DFT results

compound & system & functional & mean distance from S to 3 Si neighbours (for the defect's S, 64-site cell, one k-point) [Å] & net spin moment [μB] \\
\hline
diamond cubic silicon & complex of a substitutional Te impurity and a substitutional S impurity, charge 0, C3v symmetry & DFT (r2SCAN) & 2.314 & 0 \\